Computed values

Calculations on the reaction [C2H3O2]* + Hf(OtBu)4 → OtBu* + [C2H3O2]Hf(OtBu)3 (Hf(OtBu)4 = tetrakis(tert-butoxo)hafnium) at a full inhibitor layer of acetic acid (bound by AcOH + OH* → C2H3O2* + H2O; 3.4 per nm²), less one molecule per cell, on amorphous SiO2 surface bearing 4.1 OH groups per nm² (1.45 nm² cell, gas at 10 Pa) with transition-state theory on rev-vdW-DF2//r2SCAN+rVV10 (remark: not checked against measurements; one patch of a glass that a learned potential made; the slab has a lower form; with estimated vibrations) yield a log10 of the site-normalized net reaction rate in s⁻¹ at 150 °C, with competing channels neglected of -8.2, a log10 of the site-normalized net reaction rate in s⁻¹ at 250 °C, with competing channels neglected of -7.8 and a log10 of the site-normalized net reaction rate in s⁻¹ at 350 °C, with competing channels neglected of -7.6.
With rev-vdW-DF2//r2SCAN+rVV10, we obtain for the etch step *Zn + *OH + HCl(g) → *Zn-Cl + H2O(g) (HCl turning OH into H2O, with its Cl going to Zn) on a-InGaZnO4 surface, OH coverage 6.9 nm⁻² (1.16 nm² cell) (remark: not checked against measurements; one patch of a glass that a learned potential made; the surface is metastable, as it has a lower form) a minimum ΔE_rxn over the sites sampled (separated reactants → separated products) of -0.77 eV.
With LAK on r2SCAN geometries, we obtain for an O atom (bonded to 1 In and 2 Ga; to 1 In, 2 Ga and 1 Zn without the defect; 2.64 Å from the defect) at interstitial H (charge -1; as H on metal; nearest metals Ga at 1.7 Å, Zn at 1.7 Å, In at 3.0 Å, Ga at 3.0 Å and In at 3.2 Å) in amorphous InGaZnO_x (In/Ga/Zn molar ratio 2/2/1) (remark: such values missed their lab check; a learned potential made the glass; usually not the lowest form at this charge; includes a lasting rearrangement of the glass) a NQCC C_Q for ¹⁷O of 4.61 MHz.
With r2SCAN-D4/SMD//B3LYP-D4 with no outer waters, we obtain for the aqueous conversion of [La(HO2)3(H2O)3] (roughly tricapped trigonal prismatic, singlet, ligand bound by 3 O and 3 OH, protonated at coordinated O ×3) to [La(HO2)3(H2O)2] (square antiprismatic, singlet, ligand bound by 3 O and 3 OH, protonated at coordinated O ×3) (balanced by liquid water; ligand, in any protonation state: peroxide) (remark: not checked against measurements) a ΔG° at 25 °C of 2.7 kJ mol⁻¹.